Calculated properties

DFT-r2SCAN predicts that B$_2$GeIr$_5$Mn$_2$ [P4/mbm, no. 127] has an average Bader volume of Mn of 10.1 Å³, an average Bader volume of Ir of 16.9 Å³, an average Bader volume of Ge of 11.0 Å³ and an average Bader volume of B of 6.1 Å³.

DFT-r2SCAN predicts that O$_{14}$Sr$_5$W$_3$ [Cc, no. 9] has an average Bader volume of Sr of 16.8 Å³, an average Bader volume of W of 8.8 Å³ and an average Bader volume of O of 14.7 Å³.